First-principles data

harmonic transition-state theory on r²SCAN+rVV10//rev-vdW-DF2 gives the reaction Ru(EtCp)(dmpd)* → Ru(cyclo[C(CHCH3)CHCHCHCH])(dmpd)* + H* on Ru(0001) precovered with 1.3 (EtCp) per nm² (1.59 nm² cell, dmpd: 2,4-dimethylpentadienyl) (remark: the same calculation in rev-vdW-DF2 missed its lab check on clean surfaces' barriers; may be too fast, as any rise to the separated fragments isn't counted) a log10 k_fwd (s⁻¹) at 200 °C of 9.6, a log10 k_fwd (s⁻¹) at 300 °C of 10.2 and a log10 k_fwd (s⁻¹) at 400 °C of 10.7.

harmonic transition-state theory on RPBE//rev-vdW-DF2 gives the reaction Ir(EtCp)* + O* → Ir(cyclo[C(CHCH3)CHCHCHCH])* + OH* on Ir(111) a lg(kf/s⁻¹) at 200 °C, site-normalised, unit coverages of 0.6, a lg(kf/s⁻¹) at 300 °C, site-normalised, unit coverages of 2.7, a lg(kf/s⁻¹) at 400 °C, site-normalised, unit coverages of 4.2 and a common logarithm of the rate constant of the back reaction in s⁻¹ per site, at 300 °C and unit coverages of 10.4.

harmonic transition-state theory on rev-vdW-DF2 predicts that the reaction Ti(N(CH3)2)2Cl2* + SiCl3* → Ti(N(CH3)2)2Cl* + SiCl4* on Si-terminated C54-TiSi2(111) (remark: this method missed its lab check on barriers; further bonds break past the saddle) has a lg(kf/s⁻¹) at 200 °C, site-normalised, unit coverages of -2.8, a lg(kf/s⁻¹) at 300 °C, site-normalised, unit coverages of 0.1, a lg(kf/s⁻¹) at 400 °C, site-normalised, unit coverages of 2.1 and a common logarithm of the rate constant of the back reaction in s⁻¹ per site, at 300 °C and unit coverages of 9.8.

harmonic transition-state theory on RPBE//rev-vdW-DF2 gives the reaction Al(CH3CH(CH3)O)Cl* → AlCl* + CH3CH(CH3)O* on Al-terminated Al3Ti(110) (remark: the saddle has no imaginary mode on a rigid slab) a log10 k_fwd (s⁻¹) at 200 °C of 5.0, a log10 k_fwd (s⁻¹) at 300 °C of 6.4, a log10 k_fwd (s⁻¹) at 400 °C of 7.3 and a common logarithm of the rate constant of the back reaction in s⁻¹ per site, at 300 °C and unit coverages of 10.0.

harmonic transition-state theory on rev-vdW-DF2 predicts that the reaction CH3Cl* → CH3* + Cl* on Si-terminated NbSi2(10-12) (remark: this method missed its lab check on barriers) has a log10 k_fwd (s⁻¹) at 200 °C of 7.1, a log10 k_fwd (s⁻¹) at 300 °C of 8.3, a log10 k_fwd (s⁻¹) at 400 °C of 9.1, a common logarithm of the rate constant of the back reaction in s⁻¹ per site, at 300 °C and unit coverages of -8.3 and a log10 of the reaction probability per incident gas molecule at 300 °C of -3.8.

harmonic transition-state theory on optB88-vdW//rev-vdW-DF2 predicts that CHC* dissociation into CH* and C* on Mo(110) with 6.2 preadsorbed O atoms per nm² (surface cell area 1.12 nm²) (remark: the same calculation in rev-vdW-DF2 missed its lab check on clean surfaces' barriers) has a log10 k_fwd (s⁻¹) at 200 °C of -1.1, a log10 k_fwd (s⁻¹) at 300 °C of 1.4 and a log10 k_fwd (s⁻¹) at 400 °C of 3.2.

harmonic transition-state theory on optB88-vdW//rev-vdW-DF2 gives the elementary step C2* → 2C* on NiAl(110) terminated by both Al and Ni (remark: the same calculation in rev-vdW-DF2 missed its lab check on barriers; a much lower path may exist) a log10 k_fwd (s⁻¹) at 200 °C of -8.0, a log10 k_fwd (s⁻¹) at 300 °C of -4.3, a log10 k_fwd (s⁻¹) at 400 °C of -1.7 and a common logarithm of the rate constant of the back reaction in s⁻¹ per site, at 300 °C and unit coverages of -1.4.

harmonic transition-state theory on r²SCAN+rVV10//rev-vdW-DF2 gives the surface reaction SiI₃N(C(CH₃)(NCH₃))(CH₃)(ads) → Me-amd(ads) + SiI₃(ads) on NiSi₂(111) (Si termination) (Me-amd: N,N'-dimethylacetamidinate) (remark: the same calculation in rev-vdW-DF2 missed its lab check on barriers; a lower, chelated state may have been missed; only an estimate, as no saddle converged) a log10 k_fwd (s⁻¹) at 200 °C of 12.6, a log10 k_fwd (s⁻¹) at 300 °C of 12.9 and a log10 k_fwd (s⁻¹) at 400 °C of 13.1.